Within vdW-DF3-opt2, ordered Ga₀.₇₅Al₀.₁₂₅In₀.₁₂₅As₀.₇₅Sb₀.₂₅ (space group Pm) (remark: doubtful: it includes the strain energy of another functional's geometry) is found to have a formation energy referenced to the R3m phases of Ga₃AlAs₃Sb and Ga₃InAs₃Sb of -0.942 meV per atom.